Simulation summary

Sc6IrRu3Tl2 (I4mm) by SG4 => near-Fermi-level density of states (DOS, window half-width ≈ 0.4 eV) 0.413 states/eV per atom, alloy formation enthalpy from the P4/mmm parent compounds Sc3Ru2Tl and Sc3Ir2Tl -13.16 meV per atom
Pd9AlSn2 (P-3m1) by WC => near-Fermi-level density of states (DOS, window half-width ≈ 0.4 eV) 0.625 states/eV per atom